DFT results

interstitial boron at the coincidence boundary between RhAl(110) and the O-terminated (0001) surface of α-quartz SiO$_2$, one impurity atom per 1.25 nm², near-coincidence match of 10:6 surface cells, in-plane rotation 0°, misfit accommodated by straining SiO$_2$ 0.9% and -1.1%; DFT (r2SCAN) (remark: not checked against measurements; an idealized interface, with no sites tried inside the SiO2; the partner has distorted; a lower structure may exist; the conductor would break within itself first; the fracture surfaces are metastable; the bare oxygen-rich face may have a lower form); ΔE$_{FS}$ of an interstitial solute, bulk RhAl site to RhAl fracture surface (negative if bound) -4.86 eV